Calculated properties

| Crystal | Symmetry | System | Functional | Remark | Result |
|---|---|---|---|---|---|
| PbO<sub>2</sub> | - | (010)-cut slab, thickness ~15 Å, S replacing the outermost O atoms | DFT-HSE06 | - | mean density of states in a window of roughly ±0.2 eV centred on E<sub>F</sub> 0.090 states/eV per atom |
| orthorhombic Ag<sub>2</sub>In(001) surface | Pnma | t<sub>film</sub> = 13.2 Å | DFT-r2SCAN | - | mean density of states in a window of roughly ±0.2 eV centred on E<sub>F</sub> 0.367 states/eV per atom |
| rhombohedral Ba<sub>5</sub>Sr<sub>2</sub>(11-20) surface | R-3m | t<sub>film</sub> = 10.2 Å | DFT-HSE06 | - | mean density of states in a window of roughly ±0.2 eV centred on E<sub>F</sub> 0.988 states/eV per atom |
| Ti<sub>5</sub>Ru<sub>3</sub> | - | (110)-cut slab, around 9 Å in thickness | SOGGA | - | mean density of states in a window of roughly ±0.2 eV centred on E<sub>F</sub> 0.743 states/eV per atom |
| cubic Pd<sub>4</sub>Al(001) surface | P2<sub>1</sub>3 | t<sub>film</sub> = 6.6 Å | DFT-HSE06 | - | mean density of states in a window of roughly ±0.2 eV centred on E<sub>F</sub> 0.295 states/eV per atom |
| Ag2In3Sn2 | C2/m | (100) surface, 8.3 Å film | DFT (LDA) | doubtful | mean density of states in a window of roughly ±0.2 eV centred on E<sub>F</sub> 0.395 states/eV per atom |
| tetragonal Fe<sub>8</sub>Si(101) surface | I4/mmm | t<sub>film</sub> = 6.2 Å | HISS | - | mean density of states in a window of roughly ±0.2 eV centred on E<sub>F</sub> 0.232 states/eV per atom; spin polarization near the Fermi level -17.42 %; largest local spin magnetic moment μ<sub>spin</sub> 3.212 Bohr magnetons |
| La4AsTe3 | R-3m | (10-10) surface, 5.1 Å film | DFT-PBEsol | - | mean density of states in a window of roughly ±0.2 eV centred on E<sub>F</sub> 0.646 states/eV per atom |
| PtCuAl | - | (110)-cut slab, thickness ~8 Å, Co replacing the outermost Cu atoms | DFT (LDA) | - | mean density of states in a window of roughly ±0.2 eV centred on E<sub>F</sub> 0.986 states/eV per atom; spin polarization near the Fermi level -51.07 %; largest local spin magnetic moment μ<sub>spin</sub> 1.491 Bohr magnetons |
| hexagonal YNi<sub>2</sub>Ge(10-10) surface | P6<sub>3</sub>/mmc | t<sub>film</sub> = 3.5 Å | DFT-r2SCAN | - | mean density of states in a window of roughly ±0.2 eV centred on E<sub>F</sub> 0.913 states/eV per atom |
| orthorhombic VMo<sub>3</sub> | Immm | - | r2SCAN+SOC | - | mean density of states in a window of roughly ±0.2 eV centred on E<sub>F</sub> 0.481 states/eV per atom; average Fermi velocity 7.037 10⁵ m/s |
| La2GaTe | Cmcm | - | DFT-PBEsol | - | mean density of states in a window of roughly ±0.2 eV centred on E<sub>F</sub> 0.778 states/eV per atom; Voigt–Reuss–Hill shear modulus 28.20 GPa; polycrystalline Young's modulus (Hill) 72.44 GPa; isotropic Poisson ratio (VRH) 0.284; polycrystalline longitudinal sound velocity 3.782 km/s; transverse elastic wave velocity in the polycrystal 2.076 km/s |
| cubic MgScAu<sub>2</sub>(110) surface | Fm-3m | t<sub>film</sub> = 7.0 Å | HSE12s | - | mean density of states in a window of roughly ±0.2 eV centred on E<sub>F</sub> 0.425 states/eV per atom |
| monoclinic TiPd | P2<sub>1</sub>/m | - | DFT-HSE06 | - | mean density of states in a window of roughly ±0.2 eV centred on E<sub>F</sub> 0.770 states/eV per atom; average Fermi velocity 3.762 10⁵ m/s |
| monoclinic CoRhAs<sub>2</sub> | P2<sub>1</sub>/m | - | DFT-PBEsol | - | mean density of states in a window of roughly ±0.2 eV centred on E<sub>F</sub> 0.606 states/eV per atom |
| trigonal TaSeTe | P3m1 | free-standing 2D crystal, 2 monolayers | rVV10 | - | mean density of states in a window of roughly ±0.2 eV centred on E<sub>F</sub> 0.701 states/eV per atom |